DFT results

1. an O vacancy with added 2 H near the interface of amorphous SiO2 on amorphous InGaZnO4 (model 2), 0.4 Å into the amorphous SiO2 from interface 1: HSE06 hybrid DFT (remark: one site in one model) integrated spin density in charge state 0 0.00 μ_B
2. H_i near the SiO2/4H-SiC interface, polar (0001) and (000-1) faces, 1.2 Å into the amorphous SiO2 from interface 1, the Si face, (0001), of 4H-SiC against SiO2, bonded to 1 C at charge +2, bonded to 1 Si at charge -1: HSE06 hybrid DFT (remark: one site in one model) integrated spin density in charge state 0 1 μ_B, nearest-neighbour distance of the H atom (H–C), q = 0 1.094 Å, IAO partial charge on H (charge state 0) 0.20 e, largest Hirshfeld atomic magnetic moment, on Si, in charge state 0 0.53 μ_B
3. an O dangling bond (backed by one Si) near the interface of SiO2 on Si(001) (model 4), 3.1 Å into the amorphous SiO2 from interface 2: HSE06 hybrid DFT (remark: one site in one model) integrated spin density in charge state -1 0.00 μ_B, nearest-neighbour distance of the O atom (O–Si), q = -1 1.573 Å, IAO partial charge on O (charge state -1) -0.93 e